crystal & space group & case & method & remark & result \\
\hline
MgIn2GeO6 & R3 & P substituting for O (site 2 of 2), 1 in 24 & r2SCAN & - & calculated widest gap near the Fermi level 0.964 eV; calculated gap between filled and empty levels 0.964 eV \\
CaLa$_{2}$Ag$_{6}$ & P6/mmm, #191 & - & PBEsol & - & density of states within about 0.4 eV of the Fermi level 0.694 states/eV per atom \\
LaNi2Ga & P63/mmc & (10-10) surface, 7.2 Å film & PBEsol+DMFT & - & largest lasting moment of a d shell in the paramagnet 0.074 μB; largest instantaneous moment of a d shell 1.003 μB; mass enhancement of the quasiparticles 1.221 \\
ordered SnS$_{0.5}$Se$_{1.5}$ & P$\bar{1}$, #2 & 2D form, 2-layer-thick film & rev-vdW-DF2 & - & electron affinity 5.72 eV \\
LuCuAs$_{2}$ & P4/nmm, #129 & Mn substituting for Cu, 1 out of 8 & vdW-DF-cx & - & density of states within about 0.4 eV of the Fermi level 0.233 states/eV per atom; spin polarisation near the Fermi level 5.02 %; net spin moment of the cell 4.393 μB; largest spin moment on one atom 3.503 μB \\
Sc$_{5}$MnCu$_{4}$ & P4/mmm, #123 & (110)-oriented surface, 4.5 Å thick film & HISS & doubtful & net magnetic moment 0.30 μB per atom \\
Cs$_{2}$ZnSnTe$_{4}$ & I$\bar{4}$2m, #121 & - & r2SCAN & - & hole mass (harmonic mean over directions) 0.569 m_e; shear modulus (Hill average) 9.67 GPa; Young's modulus (Hill average) 24.41 GPa; elastic constant C11 28.27 GPa; elastic constant C12 10.26 GPa; elastic constant C13 6.84 GPa \\
Cu$_{2}$MnSiS$_{4}$ & I$\bar{4}$2m, #121 & (100)-oriented surface, 7.9 Å thick film & r2SCAN & - & ionization potential 5.73 eV \\
Ba4Mg4AsP3O2 & Amm2 & - & LDA & doubtful: it includes the strain energy of another functional's geometry & energy of mixing from Ba2Mg2As2O and Ba2Mg2P2O in the I4/mmm structure 1.756 meV/atom \\
monoclinic Ba$_{2}$BiTaO$_{6}$ & - & - & r2SCAN & - & lattice constant a 10.46 Å; lattice constant b 6.045 Å; lattice constant c 6.110 Å \\
ScInS$_{3}$ & - & 2D form & BLYP & - & ionization potential 6.03 eV \\
Ca$_{2}$Ni$_{2}$Zn & Immm, #71 & (100)-oriented surface, 6.1 Å thick film & r2SCAN+rVV10 & doubtful & density of states within about 0.2 eV of the Fermi level 0.498 states/eV per atom \\
AuCu$_{2}$Ag$_{4}$In$_{2}$ & Cm, #8 & - & r2SCAN & - & mean distance from Ag to its 12 nearest neighbours 2.888 Å; mean distance from Cu to its 12 nearest neighbours 2.879 Å \\
Ag$_{4}$GaSn & C2/m, #12 & neutral Sn self-interstitial, pure-element reservoirs, 24-atom supercell & r2SCAN & - & formation energy 1.38 eV \\
Y$_{6}$ScAlN$_{8}$ & P2/m, #10 & neutral N monovacancy (site 4 of 4), pure-element reservoirs, 32-atom supercell & r2SCAN+D3(BJ) & - & formation energy 4.20 eV \\
BaMgAgGa & R3m, #160 & (11$\bar{2}$0)-oriented surface, 7.0 Å thick film & PBEsol & - & work function 3.45 eV \\